Simulation summary

r²SCAN gives La4NiIr3 (Pmm2) a B_0 of 80 GPa.
r²SCAN predicts that HfAg3 (P4/nmm) has a B_0 of 103 GPa.
r²SCAN predicts that Hf3VIr12 (P4/mmm) has a B_0 of 311 GPa.
r²SCAN gives Sr2Ir2GaSi (P4mm) a B_0 of 47 GPa.